WReS$_{2}$Se$_{2}$ [No. 160] by optB88-vdW => formation energy per atom -0.53 eV atom⁻¹